| crystal | space group | case | method | remark | lowest optical phonon frequency at Γ (imaginary shown as negative) [1/cm] |
|---|---|---|---|---|---|
| GeSSe | P3m1, #156 | ε_biax = -0.8% in the (0001) plane | PBE+D3 | - | 126.9 |
| Zr5Al2C3 | R-3m, #166 | - | SevenNet-l3i5 (machine-learned potential) | - | 53.38 |
| CdHgSTe | P3m1, #156 | ε_biax = +2% in the (0001) plane | PET-OMat-S (machine-learned potential) | - | 20.57 |
| tantalum disulphide | - | atomically thin sheet, biaxial in-plane strain ε = +1.6% | DFT (LDA) | - | 220.2 |
| In2PSb | R3m | - | SevenNet-l3i5 (machine-learned potential) | - | 45.45 |
| Ti2Si | R-3m | - | DFT (PBE) | - | 241.7 |
| MoSSe | P-6m2, #187 | under uniaxial strain of -2.4% in the [1-100] direction | CHGNet 0.3.0+D3(BJ) (machine-learned potential) | - | 18.62 |
| PbGeSi4N8 | I-4, #82 | - | GFN1-xTB (tight binding) | - | 112.5 |
| NbWCN | Pmm2, #25 | ε_biax = -4.5% in the (010) plane | DFT (r2SCAN) | - | 216.9 |
| ordered PbGe0.25Sn0.75 | Cm, #8 | - | MACE-MPA-0 (machine-learned potential) | - | 20.59 |
| HfMo2N3 | P-3m1, #164 | - | SevenNet-0 (machine-learned potential) | doubtful: it relaxed to a cell whose proportions differ from the given one's by over 8% | 46.09 |
| Ge3C | P3m1, #156 | - | GFN1-xTB (tight binding) | - | 58.28 |
| TlCuZrN2 | P-4m2, #115 | - | PET-OMat-S (machine-learned potential) | - | 34.75 |
| tungsten(IV) selenide | - | atomically thin sheet | rSCAN | - | 174.1 |
| TaWGe2Si2 | C2/m, #12 | - | PET-MAD-S 1.6 (machine-learned potential) | - | 136.4 |
| zirconium trisulphide | P21/m, #11 | ε_biax = -1% in the (001) plane | GFN1-xTB (tight binding) | doubtful: it relaxed to a cell whose proportions differ from the given one's by over 8% | 78.27 |